First-principles data

Formula, Space group, Theory, Cell volume per atom [Å³/atom]
RbSnP, "R3m, rhombohedral", HSE06, 31.4
LiNbSe₃, "R3c, rhombohedral", HSE06, 22.2